{"formula": "AlIn3P3Sb", "sg": "No. 160", "case": "neutral Sb vacancy, 32-atom cell, from the pure elements", "xc": "MACE-MPA-0+D3(BJ) (machine-learned potential)", "formation enthalpy [eV]": 0.22}
{"formula": "ordered TiGe0.75Si1.25", "sg": "No. 5", "xc": "GGA-PBEsol", "mean density of states in a window of roughly ±0.4 eV centred on EF [states/eV per atom]": 0.361}
{"formula": "BaPb3", "sg": "No. 221", "xc": "GGA-PBEsol", "mean density of states in a window of roughly ±0.4 eV centred on EF [states/eV per atom]": 0.436}
{"formula": "GeHfO8SiSn", "sg": "No. 119", "xc": "DFT-LDA", "computed E_gap [eV]": 0.73}
{"formula": "GeO4Ti (010) surface", "sg": "No. 65", "case": "9.6 Å film", "xc": "GGA-PBEsol", "E_vac − E_CBM [eV]": 6.73}
{"formula": "CaCu4Pt", "sg": "No. 187", "xc": "PET-OMAD-S (machine-learned potential)", "mean atomic volume [Å3/atom]": 15.1}
{"formula": "La4MgOS6", "sg": "No. 186", "xc": "PBE0+D3(BJ)", "computed largest spacing between adjacent energy levels near the Fermi level [eV]": 4.571, "computed occupied-unoccupied gap [eV]": 4.571}
{"formula": "Ge2Si2TiV", "sg": "No. 22", "case": "neutral Ge vacancy, 36-atom cell, from the pure elements", "xc": "GGA-PBEsol", "formation enthalpy [eV]": 1.59}
{"formula": "CrTe3Zn2 (010) surface", "sg": "No. 44", "case": "19.8 Å film", "xc": "GGA-PBE", "average nearest-neighbor distance ⟨dNN⟩ [angstrom]": 2.656, "vertical distance between the film's topmost and bottommost nuclei [angstrom]": 18.08, "shortest interatomic contact [angstrom]": 2.602}
{"formula": "Cd2SnO4", "sg": "Pbam", "case": "Cu substituting for Cd, 1 in 8", "xc": "r²SCAN", "a [angstrom]": 5.595, "lattice parameter b [angstrom]": 9.957, "c [angstrom]": 3.177, "average distance from the impurity site to the 6 nearest atoms [angstrom]": 2.241, "lattice volume change on a per-atom basis [%]": -1.289}
{"formula": "CdO6Zn5", "sg": "No. 156", "case": "substitutional Mg on the Zn site (site 3 of 5), 5% Mg", "xc": "PBE0@PBE", "computed largest spacing between adjacent energy levels near the Fermi level [eV]": 2.685, "computed occupied-unoccupied gap [eV]": 2.685}
{"formula": "VTaC2", "sg": "R-3m", "case": "(10-10) surface, 5.3 Å film", "xc": "DFT-LDA", "E_vac − EF [eV]": 4.61}
{"formula": "r-BN", "xc": "GGA-PBEsol", "average electron effective mass [m_0]": 0.50}
{"formula": "Al2As5GaIn2", "sg": "No. 8", "xc": "MACE-MPA-0+D3(BJ) (machine-learned potential)", "bulk modulus B [GPa]": 70}
{"formula": "AsIn3PSb (100) surface", "sg": "No. 44", "case": "4.4 Å film", "xc": "vdW-DF-cx", "E_vac − E_CBM [eV]": 3.68}
{"formula": "α-quartz GeO2 (0001) surface", "sg": "No. 154", "case": "7.6 Å film", "xc": "GGA-PBEsol", "γ_surf [J/m²]": 0.86}